Computed values

At the r²SCAN level, a (10-14)-oriented rhombohedral CdSc8Hf3Zr4N16 surface in R3m, no. 160 shows a surface energy γ of 1.44 J m⁻².